First-principles data

HISS predicts that a C vacancy with added 3 H near the interface of SiO2 on the polar faces of 4H-SiC (3.8 Å inside 4H-SiC from interface 1, SiO$_{2}$/4H-SiC on the (0001) Si face) (remark: one site in one model; not checked against measurements) has an E$_{bind}$(3 H) referenced to free atoms, positive for binding, q = +2 for both initial and final states of 5.17 eV, an E$_{bind}$(3 H) referenced to free atoms, positive for binding, q = +1 for both initial and final states of 7.86 eV, an E$_{bind}$(3 H) referenced to free atoms, positive for binding, q = 0 for both initial and final states of 7.45 eV, an E$_{bind}$(3 H) referenced to free atoms, positive for binding, q = -1 for both initial and final states of 7.49 eV, a binding energy (positive if bound) relative to 3 free H atoms (Fermi level at the VBM of 4H-SiC) of 6.40 eV and a binding energy (positive if bound) relative to 3 free H atoms (Fermi level at mid-gap of 4H-SiC) of 7.86 eV.
r2SCAN predicts that a near-interface Si vacancy with 3 added H in an amorphous SiO$_{2}$/amorphous InGaZnO$_{4}$ stack (1.8 Å from interface 1 on the amorphous SiO$_{2}$ side) (remark: one site in one model; includes a wider rearrangement of the stack; not checked against measurements) has an E$_{bind}$(3 H) referenced to free atoms, positive for binding, q = +2 for both initial and final states of 12.44 eV, an E$_{bind}$(3 H) referenced to free atoms, positive for binding, q = +1 for both initial and final states of 12.66 eV, an E$_{bind}$(3 H) referenced to free atoms, positive for binding, q = 0 for both initial and final states of 13.08 eV and a total detachment energy of 3 H to free atoms, Fermi level at the valence band edge of amorphous InGaZnO$_{4}$ of 12.70 eV.
HISS gives V_Si + 3 H near the HfSiO$_{4}$/Si(001) interface (interface 1 (HfSiO$_{4}$ on the upper Si(001) face), 3.1 Å into the Si) (remark: one site in one model; includes a wider rearrangement of the stack; the defect moves or rebonds away from this site; not checked against measurements) an E$_{bind}$(3 H) referenced to free atoms, positive for binding, q = 0 for both initial and final states of 7.75 eV, an E$_{bind}$(3 H) referenced to free atoms, positive for binding, q = -1 for both initial and final states of 8.17 eV, an E$_{bind}$ (positive = bound) referenced to 3 H atoms in vacuum, E$_{F}$ = E$_{V}$ of Si of 8.11 eV, an E$_{b}$ relative to 3 isolated H atoms (E$_{b}$ > 0 if bound), E$_{F}$ at midgap of Si of 7.75 eV and a binding energy of 3 H atoms with respect to free atoms, positive for bound, Fermi level at the Si conduction-band edge of 7.88 eV.
HSE06 predicts that a Si vacancy with added 3 H near the interface of HfO2/SiO2 on Si0.75Ge0.25(001) strained to Si (3.1 Å beneath interface 1 in Si$_{0.75}$Ge$_{0.25}$, upper (001) Si$_{0.75}$Ge$_{0.25}$–SiO$_{2}$ interface) (remark: one site in one model; the defect moves or rebonds away from this site; not checked against measurements) has a binding energy vs. 3 free H atoms (bound if > 0), Fermi energy at the centre of the Si$_{0.75}$Ge$_{0.25}$ gap of 9.07 eV and a binding energy relative to 3 atomic H (positive if bound), E$_{F}$ = E$_{VBM}$ + E$_{g}$ of Si$_{0.75}$Ge$_{0.25}$ of 8.41 eV.